First-principles data

compound	symmetry	system	functional	remark	result
Ti-Ru-Sn compound Ti3Ru2Sn3	P-62m, no. 189	(10-10) surface plane, 18.8 Å slab	AM05	-	electronic density of states near the Fermi level (within about 0.2 eV) 0.620 states/eV per atom
Ni-Cu-Al compound Ni6Cu5Al	Immm, no. 71	(001) surface plane, 16.0 Å slab	vdW-DF2	-	electronic density of states near the Fermi level (within about 0.2 eV) 0.850 states/eV per atom
Ba-Ga-Al compound BaGa3Al	I4mm, no. 107	(100) surface plane, 11.4 Å slab	WC	doubtful	electronic density of states near the Fermi level (within about 0.2 eV) 0.478 states/eV per atom
PdNiIn3	P-3m1	(11-20) surface, 6.7 Å film	DFT-r2SCAN	doubtful	electronic density of states near the Fermi level (within about 0.2 eV) 0.446 states/eV per atom
cobalt silicide (Co3Si)	-	thin (100)-oriented layer, ca. 8 Å thick	HSE12s	-	electronic density of states near the Fermi level (within about 0.2 eV) 0.217 states/eV per atom; spin polarization P close to the Fermi level 35.55 %; max. atomic spin moment m_s 2.215 μ_B
Mg-Pt-Ga compound Mg6PtGa2	P-62m, no. 189	(10-10) surface plane, 13.4 Å slab	DFT-PBEsol	doubtful	electronic density of states near the Fermi level (within about 0.2 eV) 0.357 states/eV per atom
Ga3NAsSb	Imm2, no. 44	-	MGGAC	-	electronic density of states near the Fermi level (within about 0.2 eV) 0.170 states/eV per atom
Pd-Au compound Pd4Au5	-	thin (100)-oriented layer, approx. thickness: 8 Å, orientation: {110} (parent cubic basis)	MGGAC	-	electronic density of states near the Fermi level (within about 0.2 eV) 0.666 states/eV per atom
Ag-Cu compound AgCu	P4/nmm, no. 129	(100) surface plane, 5.7 Å slab	vdW-DF-C09	-	electronic density of states near the Fermi level (within about 0.2 eV) 0.313 states/eV per atom
rubidium tungsten chloride (RbWCl6)	R-3m, no. 166	-	MS-PBEl	-	electronic density of states near the Fermi level (within about 0.2 eV) 1.365 states/eV per atom
Mn8Co	I4/mmm	-	DFT-PBEsol	not the ground state; doubtful	electronic density of states near the Fermi level (within about 0.2 eV) 1.570 states/eV per atom; VRH shear modulus G 139.9 GPa; VRH-averaged elastic modulus E 364.7 GPa; c11 530.2 GPa; c12 146.6 GPa; c13 253.1 GPa
La-Pt-Sn compound La2PtSn2	C2/m, no. 12	(010) surface plane, 9.3 Å slab	DFT-HSE06	-	electronic density of states near the Fermi level (within about 0.2 eV) 0.703 states/eV per atom
Ni-Ag-Al compound Ni3AgAl4	P4/mmm, no. 123	-	DFT-PBEsol	-	electronic density of states near the Fermi level (within about 0.2 eV) 0.328 states/eV per atom; VRH shear modulus G 64.79 GPa; VRH-averaged elastic modulus E 169.9 GPa; c11 212.8 GPa; c12 125.9 GPa; c13 124.4 GPa
Mg-Ag-In compound Mg5AgIn4	P4/mmm, no. 123	(110) surface plane, 4.6 Å slab	DFT-HSE06	-	electronic density of states near the Fermi level (within about 0.2 eV) 0.387 states/eV per atom
Zr2TaSi2	P4/mbm	(100) surface, 6.8 Å film	DFT-r2SCAN	-	electronic density of states near the Fermi level (within about 0.2 eV) 0.943 states/eV per atom
ordered Ta0.8Nb0.2Mo	P4/mmm, no. 123	(110) surface plane, 9.0 Å slab	HSEsol	doubtful	electronic density of states near the Fermi level (within about 0.2 eV) 0.558 states/eV per atom
scandium selenide (Sc3Se)	Cmcm, no. 63	(001) surface plane, 12.7 Å slab	r2SCAN+D3(BJ)-ATM+SOC	-	electronic density of states near the Fermi level (within about 0.2 eV) 1.119 states/eV per atom
TaMoB	-	(001) film, about 8 Å thick (on the ordered crystal's own axes), with Re for the outermost Mo	DFT-HSE06	-	electronic density of states near the Fermi level (within about 0.2 eV) 0.451 states/eV per atom
Ti-Co compound Ti2Co7	-	thin (001)-oriented layer, thickness ≈ 12 Å, Cu substituted for the outermost Co	DFT-r2SCAN	doubtful	electronic density of states near the Fermi level (within about 0.2 eV) 0.877 states/eV per atom; spin polarization P close to the Fermi level -31.37 %; max. atomic spin moment m_s 1.686 μ_B
cobalt chromium phosphide (CoCrP2)	P21/m, no. 11	(001) surface plane, 17.3 Å slab	DFT-HSE06	-	electronic density of states near the Fermi level (within about 0.2 eV) 0.437 states/eV per atom
lanthanum iridium platinum silicide (LaIrPtSi2)	P4/nmm, no. 129	(100) surface plane, 6.3 Å slab	vdW-DF-cx	-	electronic density of states near the Fermi level (within about 0.2 eV) 0.731 states/eV per atom
Ru-Co-Ni compound Ru2CoNi3	P3m1, no. 156	(11-20) surface plane, 3.9 Å slab	DFT-HSE06	-	electronic density of states near the Fermi level (within about 0.2 eV) 0.262 states/eV per atom; spin polarization P close to the Fermi level 15.11 %; max. atomic spin moment m_s 2.228 μ_B
zirconium iron germanide (ZrFe6Ge6)	P6/mmm, no. 191	(10-11) surface plane, 3.8 Å slab	DFT-PBEsol	not the ground state	electronic density of states near the Fermi level (within about 0.2 eV) 0.910 states/eV per atom; spin polarization P close to the Fermi level 5.34 %; max. atomic spin moment m_s 2.285 μ_B
Ru-Cu-Zn compound RuCuZn2	Fm-3m, no. 225	(110) surface plane, 6.2 Å slab	DFT-r2SCAN	doubtful: the average over energy may be far from the value at the Fermi level itself, and can even change the other way	electronic density of states near the Fermi level (within about 0.2 eV) 0.682 states/eV per atom